First-principles data

With LC-ωPBE-D3(BJ)/SMD//B3LYP-D4, we obtain for the breaking of the germanium-germanium bond in Ge(GeH3)2(OH)-GeH3 (a molecular model of germanium) by the OH⁻ ion in water (plus 3 explicit H2O, etchant conc. 1 M, proceeding associatively) (remark: this method missed its lab check; the change with temperature is unreliable; ωB97M-V's barriers for Ge and SiGe are far above those from measured etch rates) a log10(k_Eyring/s⁻¹) per bond at 80 °C with 1 mol/L etchant of -2.6.

Calculations on a complex of a C vacancy and a C vacancy in 4H-CSi (4H polytype, charge -1, spin 1/2, on the quasi-cubic site of C and the quasi-cubic site of C, about C1 symmetry, nucleus: Si with 3 C at 1.88 to 1.89 Å, with the most spin) with hybrid DFT (HSE06) (remark: the isotropic part lacks core polarization) yield a ²⁹Si HFC Axx (principal value of smallest magnitude) of -369 MHz, an intermediate-magnitude principal value of the ²⁹Si hyperfine tensor of -370 MHz and a largest-magnitude principal value of the ²⁹Si hyperfine tensor of -507 MHz.

Calculations on aqueous GaCl2(H2O)-NH2 (before any attack on the bond shown by the dash, its lowest tautomer has a proton moved) with ωB97M-V/SMD//B3LYP-D4 yield a WBI(Ga–N_leaving) of 0.48, an intrinsic atomic orbital (IAO) charge on the Ga center of 1.08 e, an IAO charge on the leaving N of -0.78 e, a HOMO energy level (E_HOMO) of -10.737 eV and a LUMO energy (may be a diffuse state) of 0.388 eV.

Calculations on Si-Si bond cleavage in SiH2F-SiH3 (a cluster model of silicon) by HF in aqueous solution (plus 3 explicit H2O, etchant conc. 1 M, proceeding associatively) with PBE0-D3(BJ)/SMD//B3LYP-D4 (remark: this method missed its lab check; the change with temperature is unreliable) yield a log10(k_Eyring/s⁻¹) per bond at 80 °C with 1 mol/L etchant of -0.8.

Calculations on a Ga atom (bonded to 5 O; 3.33 Å from the defect) at an O vacancy holding one H (charge -1; as H on metal; the missing O was bonded to 2 In and 2 Ga; nearest metals Ga at 2.1 Å, In at 2.4 Å, Ga at 2.4 Å, In at 2.8 Å and In at 3.2 Å) in amorphous InGaZnO4 (cooled at 270 K/ps) with DFT (r2SCAN) (remark: such values missed their lab check; a learned potential made the glass; it may ionize in a larger cell; metals trap two of the electrons, and in HSE06 such forms are almost never as stable as charge +1; includes a lasting rearrangement of the glass) yield a C_Q(⁷¹Ga) of 15.7 MHz and an electric field gradient asymmetry parameter of 0.86.

With DFT (r2SCAN), we obtain for one N atom replacing one O atom in amorphous In-Ga-Zn oxide (In:Ga:Zn atomic ratio 3:1:1) (in place of an O atom that had three In nearest neighbors at 2.09, 2.12 and 2.15 Å) (remark: a learned potential made the glass; not checked against measurements, and a related check on crystals missed; a single hole may be bound too weakly; one site in one model) a defect correlation energy U_eff of 0.86 eV.

With ωB97X-D3(BJ), we obtain for gaseous CrOBr2 (name: dibromooxochromium) a Cr–O interatomic distance of 1.519 angstrom, a distance between the central Cr atom and a coordinating Br atom of 2.281 angstrom, a Br–Cr–Br angle of 120 degrees and a θ(Br–Cr–O) of 120 degrees.

Calculations on a substrate-free Hf0.5Zr0.5O2 film 5 cation layers thick, cut parallel to the (100) plane of the antipolar Pbca crystal (orientation given in the axes of a 10.0 × 5.2 × 5.1 Å cell, Hf planes alternating with Zr planes, both faces clean) with r2SCAN+rVV10 (remark: not checked against measurements) yield a ⟨q_Bader⟩ of cations in cation layer 1 (numbered from the higher-E_vac side) of 2.58 e, a ⟨q_Bader⟩ of cations in cation layer 2 (numbered from the higher-E_vac side) of 2.65 e, a ⟨q_Bader⟩ of cations in cation layer 3 (numbered from the higher-E_vac side) of 2.67 e, a ⟨q_Bader⟩ of cations in cation layer 4 (numbered from the higher-E_vac side) of 2.66 e and a ⟨q_Bader⟩ of cations in cation layer 5 (numbered from the higher-E_vac side) of 2.58 e.